Formula  Case  Method  r$_{min}$(Se–In), charge state q = 0 [Å]  Δr(Se) from the lattice site, q = 0 [Å]
c-indium oxide  $\mathrm{Se_{O}}$  DD-RSH-CAM  2.41  0.29